Calculated properties

Calculations on ScGa₃ in contact with 3C-SiC(100) with r²SCAN yield an interface energy per unit area of 1.71 J/m2.

Calculations on germanium substituting for gallium at the Pt(001)/GaAs(001) interface (1.56 x 10^14 cm^-2) with HSE (remark: an idealized interface; the same calculation in r2SCAN failed its lab check on Si and Ge) yield a ΔE (substituting for Ga in bulk GaAs, relative to the main interface site) of 1.32 eV, a relative energy ΔE at the substitutional Ga site in the third atomic layer of GaAs (main interface site taken as zero) of 0.33 eV and an energy on the Ga site in the first atomic layer of GaAs relative to the main interface site of 0.00 eV.